Simulation summary

| Compound | Case | Theory | Remark | Result |
|---|---|---|---|---|
| gaseous BH3(PH3) | name: trihydrido(phosphine)boron | G0W0@ωB97X-D3(BJ)//ωB97X-D3(BJ) | not checked against measurements | binding energy of occupied level 5 (counted from the highest, with levels of like energy grouped) 22.7 eV |
| gaseous SeF6 | name: selenium hexafluoride | G0W0@ωB97X-D3(BJ)//ωB97X-D3(BJ) | not checked against measurements | binding energy of occupied level 5 (counted from the highest, with levels of like energy grouped) 21.4 eV; binding energy of occupied level 6 (counted from the highest, with levels of like energy grouped) 26.4 eV; binding energy of occupied level 7 (counted from the highest, with levels of like energy grouped) 38.2 eV; binding energy of occupied level 8 (counted from the highest, with levels of like energy grouped) 39.2 eV |